Computed values

| Formula | Case | Theory | Remark | Energy of the final state relative to the neutral site alone and HCl in the gas [eV] |
|---|---|---|---|---|
| regular Al-O bond near the interface of Al₂O₃ on As-terminated In₀.₅Ga₀.₅As(001) | 1.0 Å into the amorphous Al2O3 from interface 1, the upper As-terminated (001) face of In0.5Ga0.5As against Al2O3, total charge 0, reaction: Al-O + HCl → Al-Cl + H-O | HISS | one path at one site in one model; the bonds that change differ from those named; an end point may not be fully relaxed; not checked against measurements | 0.15 |